Computed values

PBE+D3 predicts that a 2D slab of Sb₂SeTe₂ (bilayer, 180° twist, Se on top of Sb) (remark: doubtful) has an E_vac − E_VBM of 4.25 eV. HSE06 predicts that a 2D slab of indium monoselenide (InSe) (bilayer, 180° twist, Se on top of In) has an E_vac − E_VBM of 6.13 eV. PET-OMat-S (machine-learned potential) gives TiTaNbC₃ (P3m1, #156) a compression modulus of 280 GPa. AM05 gives Zn₂SeTe (P-4m2, #115) a harmonic mean of the directional hole effective masses of 0.191 m_e.